When the gas-phase protolysis Ir(CH2CHCHCH2)Cp + N2H4 → Ir(CH2CHCHCH2)(NH2NH) + CpH is calculated with CCSD(T)//ωB97X-D3(BJ) (remark: the same calculation in ωB97M-V missed its lab check on transition metals' reaction enthalpies), the reaction enthalpy at 298 K is 155.0 kJ/mol.

When the vapor-phase conversion of RuOF<sub>4</sub> and GeH<sub>4</sub> into RuH(O)F<sub>3</sub> and GeH<sub>3</sub>F by exchange of ligands is calculated with PBE0-D3(BJ)//ωB97X-D3(BJ) (remark: not checked against measurements; a species has a lower, rearranged form), the reaction enthalpy at 298 K is -85.0 kJ/mol.

We ran CCSD(T)//ωB97X-D3(BJ) on the vapor-phase conversion of SnHCl<sub>3</sub> and SiH<sub>4</sub> into SnH<sub>2</sub>Cl<sub>2</sub> and SiH<sub>3</sub>Cl by exchange of ligands (remark: not checked against measurements) and found that its reaction enthalpy at 298 K is -5.2 kJ/mol.

We ran PBE0-D3(BJ)//ωB97X-D3(BJ) on the protonolysis reaction RuH(O)F<sub>3</sub>(g) + H<sub>2</sub>(g) → RuH<sub>2</sub>(O)F<sub>2</sub>(g) + HF(g) (remark: the same calculation in ωB97M-V missed its lab check on transition metals' reaction enthalpies; a species has a lower, rearranged form) and found that its reaction enthalpy at 298 K is -51.9 kJ/mol.

We ran PBE0-D3(BJ)//ωB97X-D3(BJ) on the gas-phase protolysis NiCl2 + CH3SH → Ni(CH3S)Cl + HCl (remark: the same calculation in ωB97M-V missed its lab check on transition metals' reaction enthalpies) and found that its reaction enthalpy at 298 K is 27.8 kJ/mol.

When the gas-phase ligand metathesis of allyldicarbonyl(cyclopentadienyl)molybdenum with AlH(CH<sub>3</sub>)<sub>2</sub> giving dicarbonyl(cyclopentadienyl)hydridomolybdenum and Al(CH<sub>2</sub>CHCH<sub>2</sub>)(CH<sub>3</sub>)<sub>2</sub> is calculated with PW6B95-D3(BJ)//ωB97X-D3(BJ) (remark: not checked against measurements), the reaction enthalpy at 298 K is 128.2 kJ/mol.

When the gas-phase protolysis SiBr(NH2)3 + NH3 → Si(NH2)4 + HBr is calculated with ωB97M-V//ωB97X-D3(BJ), the reaction enthalpy at 298 K is 34.4 kJ/mol, the Gibbs energy of reaction at 100 °C and 1 bar is 43.6 kJ/mol, the Gibbs energy of reaction at 200 °C and 1 bar is 45.8 kJ/mol, the Gibbs energy of reaction at 300 °C and 1 bar is 47.8 kJ/mol and the Gibbs energy of reaction at 400 °C and 1 bar is 49.6 kJ/mol.

When the gas-phase oxygen transfer Ir(Me-amd)(CO) + N2O → IrO(Me-amd)(CO) + N2 (Me-amd: N,N'-dimethylacetamidinate) is calculated with r²SCAN-D4//ωB97X-D3(BJ) (remark: the same calculation in ωB97M-V missed its lab check on transition metals' reaction enthalpies; strong spin-orbit coupling is left out), the reaction enthalpy at 298 K is -214.5 kJ/mol.

We ran PW6B95-D3(BJ)//ωB97X-D3(BJ) on the gas-phase ligand exchange Rh(EtCp)(CO)2 + AlH3 → RhH(CO)2 + AlH2(EtCp) (remark: not checked against measurements) and found that its reaction enthalpy at 298 K is 79.6 kJ/mol.

When the protolytic elimination of HCl from RuClF(CO)3 + HF to form RuF2(CO)3 in the gas phase is calculated with r²SCAN-D4//ωB97X-D3(BJ) (remark: the same calculation in ωB97M-V missed its lab check on transition metals' reaction enthalpies), the reaction enthalpy at 298 K is 42.7 kJ/mol.

When the gas-phase reaction Ta(NtBu)(NMe2)3 + NH3 → Ta(NtBu)(NH2)(NMe2)2 + HNMe2 is calculated with ωB97M-V//PBE0-D3(BJ) (remark: not checked against measurements), the reaction enthalpy at 298 K is 8.6 kJ/mol, the Gibbs energy of reaction at 298 K and 1 bar is -4 kJ/mol, the Gibbs energy of reaction at 500 K and 1 bar is -15 kJ/mol and the Gibbs energy of reaction at 700 K and 1 bar is -25 kJ/mol.

We ran CCSD(T)//ωB97X-D3(BJ) on the gas-phase abstraction Ta(CH3)3Cl2 + F → Ta(CH2)(CH3)2Cl2 + HF (remark: the same calculation in ωB97M-V missed its lab check on transition metals' reaction enthalpies) and found that its reaction enthalpy at 298 K is -158.6 kJ/mol.

We ran ωB97M-V//ωB97X-D3(BJ) on the gas-phase reaction of Ir(hfac)(CO) with Si<sub>2</sub>H<sub>6</sub> to give Ir(SiH<sub>3</sub>)<sub>2</sub>(hfac)(CO) (hfac: hexafluoroacetylacetonate) (remark: this method missed its lab check on transition metals' reaction enthalpies) and found that its reaction enthalpy at 298 K is -292.5 kJ/mol, its Gibbs energy of reaction at 100 °C and 1 bar is -231.4 kJ/mol, its Gibbs energy of reaction at 200 °C and 1 bar is -214.2 kJ/mol, its Gibbs energy of reaction at 300 °C and 1 bar is -197.1 kJ/mol and its Gibbs energy of reaction at 400 °C and 1 bar is -180.0 kJ/mol.

We ran PBE0-D3(BJ)//ωB97X-D3(BJ) on the gas-phase protolysis MoH2(EtCp)2 + HCOOH → MoH(EtCp)2(HCOO) + H2 (remark: the same calculation in ωB97M-V missed its lab check on transition metals' reaction enthalpies) and found that its reaction enthalpy at 298 K is -14.7 kJ/mol.

When the vapor-phase conversion of InF<sub>3</sub> and BBr<sub>3</sub> into InBrF<sub>2</sub> and BBr<sub>2</sub>F by exchange of ligands is calculated with ωB97M-V//ωB97X-D3(BJ) (remark: not checked against measurements), the reaction enthalpy at 298 K is -152.9 kJ/mol, the Gibbs energy of reaction at 100 °C and 1 bar is -158.6 kJ/mol, the Gibbs energy of reaction at 200 °C and 1 bar is -159.9 kJ/mol, the Gibbs energy of reaction at 300 °C and 1 bar is -161.2 kJ/mol and the Gibbs energy of reaction at 400 °C and 1 bar is -162.4 kJ/mol.

When the gas-phase abstraction by atomic Cl from Co(tmeda)Cl<sub>2</sub>, giving Co(CH<sub>3</sub>N(CH<sub>3</sub>)CH<sub>2</sub>CHN(CH<sub>3</sub>)CH<sub>3</sub>)Cl<sub>2</sub> and HCl (tmeda: tetramethylethylenediamine) is calculated with PW6B95-D3(BJ)//ωB97X-D3(BJ) (remark: the same calculation in ωB97M-V missed its lab check on transition metals' reaction enthalpies; spin-contaminated), the reaction enthalpy at 298 K is -56.0 kJ/mol.

We ran ωB97M-V//ωB97X-D3(BJ) on the gas-phase oxidative addition Ir(acac)(cod) + CH3CH2I → Ir(C2H5)(acac)(cod)I (acac: acetylacetonate, cod: 1,5-cyclooctadiene) (remark: this method missed its lab check on transition metals' reaction enthalpies) and found that its reaction enthalpy at 298 K is -52.5 kJ/mol, its Gibbs energy of reaction at 100 °C and 1 bar is 22.8 kJ/mol, its Gibbs energy of reaction at 200 °C and 1 bar is 43.2 kJ/mol, its Gibbs energy of reaction at 300 °C and 1 bar is 63.5 kJ/mol and its Gibbs energy of reaction at 400 °C and 1 bar is 83.7 kJ/mol.

When the protonolysis reaction WOF<sub>4</sub>(g) + CH<sub>3</sub>SH(g) → WO(CH<sub>3</sub>S)F<sub>3</sub>(g) + HF(g) is calculated with CCSD(T)//ωB97X-D3(BJ) (remark: the same calculation in ωB97M-V missed its lab check on transition metals' reaction enthalpies), the reaction enthalpy at 298 K is 46.8 kJ/mol.

We ran PBE0-D3(BJ)//ωB97X-D3(BJ) on the gas-phase ligand exchange WH3Cl3 + BH3 → WH4Cl2 + BH2Cl (remark: not checked against measurements) and found that its reaction enthalpy at 298 K is 7.3 kJ/mol.

We ran PW6B95-D3(BJ)//ωB97X-D3(BJ) on the protonolysis reaction TaBr<sub>5</sub>(g) + PH<sub>3</sub>(g) → Ta(PH<sub>2</sub>)Br<sub>4</sub>(g) + HBr(g) (remark: the same calculation in ωB97M-V missed its lab check on transition metals' reaction enthalpies) and found that its reaction enthalpy at 298 K is 78.4 kJ/mol.

When the vapor-phase conversion of Ni(CH<sub>2</sub>CHCH<sub>2</sub>)<sub>2</sub> and Ga(CH<sub>3</sub>)<sub>3</sub> into Ni(CH<sub>2</sub>CHCH<sub>2</sub>)(CH<sub>3</sub>) and Ga(CH<sub>2</sub>CHCH<sub>2</sub>)(CH<sub>3</sub>)<sub>2</sub> by exchange of ligands is calculated with PW6B95-D3(BJ)//ωB97X-D3(BJ) (remark: not checked against measurements), the reaction enthalpy at 298 K is 147.9 kJ/mol.

We ran PBE0-D3(BJ)//ωB97X-D3(BJ) on the gas-phase oxidative addition TaHCp2 + H2O → TaH2Cp2(OH) (remark: the same calculation in ωB97M-V missed its lab check on transition metals' reaction enthalpies; strong spin-orbit coupling is left out; the path may end in a higher isomer of the product) and found that its reaction enthalpy at 298 K is -120.2 kJ/mol.

When the gas-phase protolysis Pt(MeCp)(CH3)F2 + HF → Pt(MeCp)F3 + CH4 is calculated with ωB97M-V//ωB97X-D3(BJ) (remark: this method missed its lab check on transition metals' reaction enthalpies), the reaction enthalpy at 298 K is 56.0 kJ/mol, the Gibbs energy of reaction at 100 °C and 1 bar is 56.8 kJ/mol, the Gibbs energy of reaction at 200 °C and 1 bar is 57.2 kJ/mol, the Gibbs energy of reaction at 300 °C and 1 bar is 57.8 kJ/mol and the Gibbs energy of reaction at 400 °C and 1 bar is 58.6 kJ/mol.

When the vapor-phase conversion of VCl<sub>4</sub> and AlI<sub>3</sub> into VCl<sub>3</sub>I and AlClI<sub>2</sub> by exchange of ligands is calculated with ωB97M-V//ωB97X-D3(BJ) (remark: not checked against measurements), the reaction enthalpy at 298 K is -6.1 kJ/mol, the Gibbs energy of reaction at 100 °C and 1 bar is -14.2 kJ/mol, the Gibbs energy of reaction at 200 °C and 1 bar is -16.3 kJ/mol, the Gibbs energy of reaction at 300 °C and 1 bar is -18.4 kJ/mol and the Gibbs energy of reaction at 400 °C and 1 bar is -20.6 kJ/mol.

When the gas-phase silylation Rh(hfac)(CO)2 + SiH2Cl2 → Rh(SiHCl2)(CO)2 + Hhfac (Hhfac: hexafluoroacetylacetone (enol), hfac: hexafluoroacetylacetonate) is calculated with PW6B95-D3(BJ)//ωB97X-D3(BJ) (remark: not checked against measurements; an atom bridges the metal and another atom in the product), the reaction enthalpy at 298 K is 88.6 kJ/mol.

We ran PBE0-D3(BJ)//ωB97X-D3(BJ) on the gas-phase ligand exchange Ni(CH2CHCH2)Cp + In(CH3)3 → Ni(CH3)Cp + In(CH2CHCH2)(CH3)2 (remark: not checked against measurements) and found that its reaction enthalpy at 298 K is 101.2 kJ/mol.

We ran ωB97M-V//ωB97X-D3(BJ) on the protonolysis reaction W(CH<sub>3</sub>)<sub>6</sub>(g) + HI(g) → W(CH<sub>3</sub>)<sub>5</sub>I(g) + CH<sub>4</sub>(g) (remark: this method missed its lab check on transition metals' reaction enthalpies) and found that its reaction enthalpy at 298 K is -137.1 kJ/mol, its Gibbs energy of reaction at 100 °C and 1 bar is -134.8 kJ/mol, its Gibbs energy of reaction at 200 °C and 1 bar is -133.7 kJ/mol, its Gibbs energy of reaction at 300 °C and 1 bar is -132.2 kJ/mol and its Gibbs energy of reaction at 400 °C and 1 bar is -130.5 kJ/mol.

We ran PW6B95-D3(BJ)//ωB97X-D3(BJ) on the vapor-phase conversion of SnCl<sub>4</sub> and BBr<sub>3</sub> into SnBrCl<sub>3</sub> and BBr<sub>2</sub>Cl by exchange of ligands (remark: not checked against measurements) and found that its reaction enthalpy at 298 K is -26.3 kJ/mol.

We ran ωB97M-V//ωB97X-D3(BJ) on the gas-phase abstraction SiH3N(CH3)2 + Br → SiH2N(CH3)2 + HBr and found that its reaction enthalpy at 298 K is 16.6 kJ/mol, its Gibbs energy of reaction at 100 °C and 1 bar is 7.6 kJ/mol, its Gibbs energy of reaction at 200 °C and 1 bar is 4.9 kJ/mol, its Gibbs energy of reaction at 300 °C and 1 bar is 2.2 kJ/mol and its Gibbs energy of reaction at 400 °C and 1 bar is -0.5 kJ/mol.

We ran CCSD(T)//ωB97X-D3(BJ) on the vapor-phase conversion of In(C<sub>2</sub>H<sub>5</sub>)(CH<sub>3</sub>)<sub>2</sub> and Zn(C<sub>2</sub>H<sub>5</sub>)<sub>2</sub> into In(C<sub>2</sub>H<sub>5</sub>)<sub>2</sub>(CH<sub>3</sub>) and Zn(C<sub>2</sub>H<sub>5</sub>)(CH<sub>3</sub>) by exchange of ligands (remark: not checked against measurements) and found that its reaction enthalpy at 298 K is -4.4 kJ/mol.

When the protonolysis reaction GeH<sub>4</sub>(g) + CH<sub>3</sub>CH<sub>2</sub>OH(g) → GeH<sub>3</sub>OCH<sub>2</sub>CH<sub>3</sub>(g) + H<sub>2</sub>(g) is calculated with PW6B95-D3(BJ)//ωB97X-D3(BJ), the reaction enthalpy at 298 K is -13.0 kJ/mol.

We ran r²SCAN-D4//ωB97X-D3(BJ) on the vapor-phase conversion of Cu(acac)2 and Al(C<sub>2</sub>H<sub>5</sub>)<sub>3</sub> into Cu(C<sub>2</sub>H<sub>5</sub>)(acac) and Al(C<sub>2</sub>H<sub>5</sub>)<sub>2</sub>(acac) via exchange of ligands (acac: acetylacetonate) (remark: not checked against measurements) and found that its reaction enthalpy at 298 K is -112.0 kJ/mol.